{"compound": "TiO", "space_group": "P-62m, hexagonal", "method": "r2SCAN meta-GGA", "phonon-limited resistivity at 300 K along the best direction [μΩ cm]": 23.90}
{"compound": "ZnTi3O", "space_group": "Cmcm, orthorhombic", "method": "DFT (PBEsol)", "phonon-limited resistivity at 300 K along the best direction [μΩ cm]": 25.07, "ratio of the highest to the lowest resistivity by direction": 4.09, "phonon-limited resistivity at 77 K by Ziman's formula [μΩ cm]": 5.28, "rise of the phonon-limited resistivity with temperature at 300 K [% per K]": 0.396, "Drude lifetime of the electrons at 300 K [fs]": 9.6, "plasma energy in PBEsol [eV]": 3.25}
{"compound": "Mg2BaGe2", "space_group": "I4/mmm, tetragonal", "method": "r2SCAN meta-GGA", "phonon-limited resistivity at 300 K along the best direction [μΩ cm]": 60.31}
{"compound": "Sc3CO2", "space_group": "Immm, orthorhombic", "method": "DFT (PBEsol)", "phonon-limited resistivity at 300 K along the best direction [μΩ cm]": 10.90, "ratio of the highest to the lowest resistivity by direction": 1.25, "phonon-limited resistivity at 77 K by Ziman's formula [μΩ cm]": 0.39, "rise of the phonon-limited resistivity with temperature at 300 K [% per K]": 0.502, "Drude lifetime of the electrons at 300 K [fs]": 16.7, "plasma energy in PBEsol [eV]": 4.88}
{"compound": "Nb2C", "space_group": "Pnma, orthorhombic", "method": "DFT (PBEsol)", "phonon-limited resistivity at 300 K along the best direction [μΩ cm]": 33.08, "ratio of the highest to the lowest resistivity by direction": 1.52, "phonon-limited resistivity at 77 K by Ziman's formula [μΩ cm]": 4.30, "rise of the phonon-limited resistivity with temperature at 300 K [% per K]": 0.413, "Drude lifetime of the electrons at 300 K [fs]": 26.2, "plasma energy in PBEsol [eV]": 2.16}
{"compound": "ZnZr2C", "space_group": "Cmcm, orthorhombic", "method": "r2SCAN meta-GGA", "phonon-limited resistivity at 300 K along the best direction [μΩ cm]": 25.74}
{"compound": "α-Al3Y", "method": "DFT (PBEsol)", "phonon-limited resistivity at 300 K along the best direction [μΩ cm]": 11.85, "ratio of the highest to the lowest resistivity by direction": 2.06, "phonon-limited resistivity at 77 K by Ziman's formula [μΩ cm]": 2.12, "rise of the phonon-limited resistivity with temperature at 300 K [% per K]": 0.387, "Drude lifetime of the electrons at 300 K [fs]": 14.1, "plasma energy in PBEsol [eV]": 4.38}
{"compound": "ZnNd3O", "space_group": "Cmcm, orthorhombic", "method": "r2SCAN meta-GGA", "phonon-limited resistivity at 300 K along the best direction [μΩ cm]": 83.73}
{"compound": "YCBr", "space_group": "C2/m", "method": "r2SCAN meta-GGA", "phonon-limited resistivity at 300 K along the best direction [μΩ cm]": 34.89}
{"compound": "TlPd5P", "space_group": "P4/mmm, tetragonal", "method": "r2SCAN meta-GGA", "phonon-limited resistivity at 300 K along the best direction [μΩ cm]": 10.25}
{"compound": "La5B2N6", "space_group": "C2/m, monoclinic", "method": "r2SCAN meta-GGA", "phonon-limited resistivity at 300 K along the best direction [μΩ cm]": 27.71}
{"compound": "Sc5S7", "space_group": "C2/m, monoclinic", "method": "r2SCAN meta-GGA", "phonon-limited resistivity at 300 K along the best direction [μΩ cm]": 37.20}
{"compound": "In2Zr5C3", "space_group": "R-3m, rhombohedral", "method": "r2SCAN meta-GGA", "phonon-limited resistivity at 300 K along the best direction [μΩ cm]": 13.28}
{"compound": "Rh2Tb2Ge", "space_group": "C2/c, monoclinic", "method": "r2SCAN meta-GGA", "phonon-limited resistivity at 300 K along the best direction [μΩ cm]": 65.49}
{"compound": "AlTi4BN2", "space_group": "P63/mmc, hexagonal", "method": "r2SCAN meta-GGA", "phonon-limited resistivity at 300 K along the best direction [μΩ cm]": 27.00}
{"compound": "MgSc3O", "space_group": "Pm-3m, cubic", "method": "DFT (PBEsol)", "phonon-limited resistivity at 300 K along the best direction [μΩ cm]": 24.22, "ratio of the highest to the lowest resistivity by direction": 1.00, "phonon-limited resistivity at 77 K by Ziman's formula [μΩ cm]": 2.18, "rise of the phonon-limited resistivity with temperature at 300 K [% per K]": 0.402, "Drude lifetime of the electrons at 300 K [fs]": 24.8, "plasma energy in PBEsol [eV]": 2.86}
{"compound": "Sc2SnP", "space_group": "R-3m", "method": "DFT (PBEsol)", "phonon-limited resistivity at 300 K along the best direction [μΩ cm]": 26.25, "ratio of the highest to the lowest resistivity by direction": 2.29, "phonon-limited resistivity at 77 K by Ziman's formula [μΩ cm]": 6.74, "rise of the phonon-limited resistivity with temperature at 300 K [% per K]": 0.350, "Drude lifetime of the electrons at 300 K [fs]": 11.1, "plasma energy in PBEsol [eV]": 3.70}
{"compound": "C15 Ni2La", "space_group": "Fd-3m, cubic", "method": "DFT (PBEsol)", "phonon-limited resistivity at 300 K along the best direction [μΩ cm]": 29.83, "ratio of the highest to the lowest resistivity by direction": 1.00, "phonon-limited resistivity at 77 K by Ziman's formula [μΩ cm]": 5.92, "rise of the phonon-limited resistivity with temperature at 300 K [% per K]": 0.348, "Drude lifetime of the electrons at 300 K [fs]": 12.0, "plasma energy in PBEsol [eV]": 3.69}
{"compound": "OsNiO4", "space_group": "Cmmm, orthorhombic", "method": "DFT (PBEsol)", "phonon-limited resistivity at 300 K along the best direction [μΩ cm]": 30.71, "mean spin polarisation of a current that phonons alone scatter [%]": -7, "size of the mean spin polarisation of a current that phonons alone scatter [%]": 7, "largest spin polarisation along any direction of a current that phonons alone scatter [%]": 65}
{"compound": "MoGeSi", "space_group": "P4/nmm, tetragonal", "method": "r2SCAN meta-GGA", "phonon-limited resistivity at 300 K along the best direction [μΩ cm]": 11.98}
{"compound": "Al2MoTi3", "space_group": "P-3m1, trigonal", "method": "DFT (PBEsol)", "phonon-limited resistivity at 300 K along the best direction [μΩ cm]": 59.23, "ratio of the highest to the lowest resistivity by direction": 1.11, "phonon-limited resistivity at 77 K by Ziman's formula [μΩ cm]": 7.46, "rise of the phonon-limited resistivity with temperature at 300 K [% per K]": 0.381, "Drude lifetime of the electrons at 300 K [fs]": 31.3, "plasma energy in PBEsol [eV]": 1.60}
{"compound": "CuAsSe", "space_group": "Pmn21", "method": "r2SCAN meta-GGA", "phonon-limited resistivity at 300 K along the best direction [μΩ cm]": 28.95}
{"compound": "Al2NbTiGe2", "space_group": "Amm2, orthorhombic", "system": "spin-orbit: if heavy", "method": "r2SCAN meta-GGA", "phonon-limited resistivity at 300 K along the best direction [μΩ cm]": 19.29, "ratio of the highest to the lowest resistivity by direction": 2.77, "phonon-limited resistivity at 77 K by Ziman's formula in r2SCAN, with any correction for spin-orbit coupling [μΩ cm]": 3.71, "rise of the phonon-limited resistivity with temperature at 300 K in r2SCAN, with any correction for spin-orbit coupling [% per K]": 0.383, "Drude lifetime of the electrons at 300 K in r2SCAN, with any correction for spin-orbit coupling [fs]": 14.6, "plasma energy in r2SCAN, with any correction for spin-orbit coupling [eV]": 3.34}
{"compound": "InPd2Dy2", "space_group": "P4/mbm, tetragonal", "method": "r2SCAN meta-GGA", "phonon-limited resistivity at 300 K along the best direction [μΩ cm]": 28.89}
{"compound": "Co3Mn2Si", "space_group": "P-3m1, trigonal", "method": "DFT (PBEsol)", "phonon-limited resistivity at 300 K along the best direction [μΩ cm]": 10.03, "mean spin polarisation of a current that phonons alone scatter [%]": 100, "size of the mean spin polarisation of a current that phonons alone scatter [%]": 100, "largest spin polarisation along any direction of a current that phonons alone scatter [%]": 100}
{"compound": "TiN", "method": "DFT (PBEsol)", "phonon-limited resistivity at 300 K along the best direction [μΩ cm]": 13.69, "ratio of the highest to the lowest resistivity by direction": 1.00, "phonon-limited resistivity at 77 K by Ziman's formula [μΩ cm]": 0.84, "rise of the phonon-limited resistivity with temperature at 300 K [% per K]": 0.447, "Drude lifetime of the electrons at 300 K [fs]": 5.7, "plasma energy in PBEsol [eV]": 7.92, "experimental value": "plasma energy = 7 eV"}
{"compound": "NiCoMg", "space_group": "Cmcm, orthorhombic", "method": "DFT (PBEsol)", "phonon-limited resistivity at 300 K along the best direction [μΩ cm]": 11.77, "mean spin polarisation of a current that phonons alone scatter [%]": 67, "size of the mean spin polarisation of a current that phonons alone scatter [%]": 67, "largest spin polarisation along any direction of a current that phonons alone scatter [%]": 81}
{"compound": "In4AsSe3", "space_group": "I4/mmm, tetragonal", "method": "r2SCAN meta-GGA", "phonon-limited resistivity at 300 K along the best direction [μΩ cm]": 24.57}
{"compound": "NdGeSi", "space_group": "Imma", "method": "r2SCAN meta-GGA", "phonon-limited resistivity at 300 K along the best direction [μΩ cm]": 17.54}
{"compound": "Mo2As3", "space_group": "C2/m", "method": "r2SCAN meta-GGA", "phonon-limited resistivity at 300 K along the best direction [μΩ cm]": 82.94}
{"compound": "Hf5LuSi4", "space_group": "Amm2, orthorhombic", "method": "r2SCAN meta-GGA", "phonon-limited resistivity at 300 K along the best direction [μΩ cm]": 47.82, "ratio of the highest to the lowest resistivity by direction": 1.14, "phonon-limited resistivity at 77 K by Ziman's formula in r2SCAN [μΩ cm]": 8.90, "rise of the phonon-limited resistivity with temperature at 300 K in r2SCAN [% per K]": 0.364, "Drude lifetime of the electrons at 300 K in r2SCAN [fs]": 9.4, "plasma energy in r2SCAN [eV]": 3.17}
{"compound": "In3Se2", "space_group": "R-3m", "method": "DFT (PBEsol)", "phonon-limited resistivity at 300 K along the best direction [μΩ cm]": 33.53, "ratio of the highest to the lowest resistivity by direction": 1.11, "phonon-limited resistivity at 77 K by Ziman's formula [μΩ cm]": 7.23, "rise of the phonon-limited resistivity with temperature at 300 K [% per K]": 0.344, "Drude lifetime of the electrons at 300 K [fs]": 9.4, "plasma energy in PBEsol [eV]": 3.89}